crystal; space group; case; theory; remark; result; measured
amorphous Si₃N₄ with 4.3×10¹⁴ cm⁻² NH₂ and 4.3×10¹⁴ cm⁻² NH; -; reaction N-H* + HfI4 → N-HfI3* + HI, lateral cell area 1.16 nm², under 10 Pa of gas; transition-state theory on r²SCAN+rVV10; "not checked against measurements; its edge-sharing tetrahedra may be unusually reactive; one patch of a glass that a learned potential made; other bonds change too; the adsorbed by-product has given its proton to another atom; the slab has a lower form"; "Arrhenius activation energy of desorption of the gaseous product (250 °C) 0.84 eV; log10 of the prefactor of desorption of the gaseous product in s⁻¹ (250 °C) 15.8; log10 of the rate constant of desorption of the gaseous product in s⁻¹ (250 °C) 7.8"; -
formation of [Zr(NO₃)(OH)₃(H₂O)₂] from [Zr(OH)₄(H₂O)₂], NO₃⁻ and H⁺ in aqueous solution with release of H₂O; -; ligand, in any protonation state: nitrate; ωB97M-V/C-PCM//B3LYP-D4 with no outer waters and a literature proton hydration energy; not checked against measurements, and ωB97M-V/SMD's mean absolute error on binding constants is 8.1 log units; log10 of the equilibrium constant at 25 °C 3.4; -
alpha-AlF₃; -; -; rev-vdW-DF2; on a k-mesh that can miss the band edges; computed band gap 7.9 eV; band gap = 11.0 eV (approximate value)
Si₂Cl₆/NbSi₂(101̄2) (Si-terminated); -; -; detailed balance with unit sticking on r²SCAN+rVV10//rev-vdW-DF2; the same calculation in rev-vdW-DF2 missed its lab check on binding energies; "log10 of the desorption rate constant in s⁻¹ (200 °C) 11.9; log10 of the desorption rate constant in s⁻¹ (300 °C) 12.7; log10 of the desorption rate constant in s⁻¹ (400 °C) 13.3"; -
HfO₄Zr; Cmmm, No. 65; Ge_Hf center; DD-RSH-CAM; -; "distance from the Ge atom to its nearest neighbour, O (charge -2) 2.18 Å; displacement of the Ge atom from the lattice site (charge -2) 0.03 Å"; -
H-terminated Ge(100)-(2×1) (one H per dimer atom); -; etch step (*Ge)2(*GeH)GeH + H2O(g) + H2O(g) → (*Ge)2(*GeH)Ge(OH) + H2(g) + H2O(g) (H2O replacing H, with a second H2O as the proton's relay), computational cell spanning 1.28 nm² in the surface plane; r²SCAN+rVV10; its k-points omit Γ, so the gap may be too wide; lowest unoccupied level of the slab (after the step, with any gaseous product gone, relative to vacuum) -3.55 eV; -
fcc Cu(001) / Al-terminated CsCl-type RuAl(001) junction; -; layers listed bottom to top, 13:10 commensurate supercell, up to 1.7% strain, close-packed directions misaligned by 15° between successive crystals; LAK + Landauer transport; "the same calculation in r2SCAN missed its lab check on sharp joins of pure metals; an idealized interface"; "specific resistance 1.10 fΩ m²; mean electron reflection probability (incident from the lower Cu) 53.7 %; mean electron reflection probability (incident from the upper RuAl) 58.0 %; Landauer conductance per area 0.5071 ×10¹⁵ S/m²"; -
single Nb atom on free-standing ML h-BN with an B-rich 5-7 tilt grain boundary (B-B bonds, misorientation 21.8°); -; at the saddle point for penetration through the sheet; r²SCAN+rVV10; -; deformation energy of the sheet 7.50 eV; -
bare Ru(0001) surface; -; "(2,4-dimethylpentadienyl)(ethylcyclopentadienyl)ruthenium adsorbed on a full inhibitor layer of aniline (bound by aniline → C6H6N* + ½ H2; 1.9 per nm²), cell footprint 1.57 nm²"; transition-state theory on rev-vdW-DF2//r²SCAN+rVV10; "not checked against measurements; with estimated vibrations"; "Arrhenius activation energy of molecular desorption (250 °C) 0.78 eV; log10 of the rate constant of molecular desorption in s⁻¹ (150 °C) 9.5; log10 of the rate constant of molecular desorption in s⁻¹ (250 °C) 11.3; log10 of the rate constant of molecular desorption in s⁻¹ (350 °C) 12.5"; -
gas-phase dissociative electron attachment e⁻ + OsMe4 → OsMe3 + CH3⁻; -; -; CCSD(T)//ωB97X-D3(BJ); not checked against measurements; thermochemical threshold energy at 0 K 2.92 eV; -
gaseous Zn(dmae)⁻; -; singlet, rearranged, anion of: (2-dimethylaminoethoxo)zinc; ωB97X-D3(BJ); -; zero-point energy 3.868 eV; -
decomposition of surface-bound BHCl₂ to surface-bound BHCl and chlorine adatom on Mo(111); -; -; optB88-vdW//rev-vdW-DF2; "the same calculation in rev-vdW-DF2 missed its lab check; a reactant or product has no intact minimum; further bonds break past the saddle"; "activation barrier from the adsorbed reactant 0.09 eV; energy of the transition state relative to the gas-phase reactant -2.41 eV"; -